Computed values

When the neutral point defect Va_Nb in VTa₂NbC₄ (vanadium tantalum niobium carbide) (#119) (32-atom supercell) is calculated with HSEsol, the density of states within about 0.4 eV of the Fermi level is 0.267 states/eV per atom.